PtInGa [No. 216], (110)-oriented surface, film thickness 4.4 Å; PBEsol; average nearest-neighbor distance 2.545 Å; film thickness t from the outermost nuclear positions 2.865 Å; shortest nearest-neighbor distance 2.456 Å